At the DFT (r2SCAN) level, Sc3MgO (Cm) shows a mean Bader basin volume (Sc) of 20.8 Å³, a mean Bader basin volume (Mg) of 20.8 Å³ and a mean Bader basin volume (O) of 13.3 Å³. At the DFT (r2SCAN) level, intermetallic TiTaW6 (No. 123) shows an elastic constant (C11) of 410 GPa, an elastic constant (C12) of 220 GPa, an elastic constant (C13) of 197 GPa, an elastic constant (C33) of 431 GPa, an elastic constant (C44) of 90.3 GPa and an elastic constant (C66) of 124 GPa. According to DFT (r2SCAN), the strontium chromium nitride Sr3CrN3 (No. 176) has an interband onset of 0.43 eV, a sunlight absorbed by an opaque piece of 76 %, a daylight through a 10 nm film of 56 %, a width of hyperbolic range of 0.23 eV and a mean interband ε2 from 800 to 2500 nm of 3.9. At the DFT (r2SCAN) level, CaCuIn4 (Cmcm) shows an elastic constant (C11) of 93.5 GPa, an elastic constant (C12) of 31.0 GPa, an elastic constant (C13) of 45.3 GPa, an elastic constant (C22) of 98.8 GPa, an elastic constant (C23) of 31.7 GPa and an elastic constant (C33) of 87.6 GPa. At the r2SCAN+rVV10 level, intermetallic La4Cu3Bi8 (No. 115) shows a mean Bader charge (La) of 1.47 e, a mean Bader charge (Cu) of -0.22 e and a mean Bader charge (Bi) of -0.65 e. At the DFT (r2SCAN) level, the strontium copper hafnium selenide Sr2Cu2HfSe5 (No. 12) shows a bulk over shear modulus of 1.95, a longitudinal sound speed of 3.76 km/s, a transverse sound speed of 2.08 km/s, a mean sound speed of 2.31 km/s, a Debye temperature of 241 K and a minimum lattice thermal conductivity of 0.54 W/(m K). At the DFT (r2SCAN) level, intermetallic Pd3CuBe2 (No. 123) shows a mean Bader basin volume (Pd) of 18.3 Å³, a mean Bader basin volume (Cu) of 11.3 Å³ and a mean Bader basin volume (Be) of 2.4 Å³. At the DFT (r2SCAN) level, Ba3AmRu2O9 (P63/mmc) shows a magnetisation of 0.052 T and a spin polarisation at Fermi level of 100 %.